Simulation summary

We ran MS1 on rock-salt MgS in Fm-3m and found that its energy relative to the zinc blende structure is 16.03 meV/atom.
We ran MACE-MPA-0 (machine-learned potential) on CoN (cobalt mononitride) in Fm3̄m and found that its energy relative to the zinc blende structure is 375.6 meV/atom.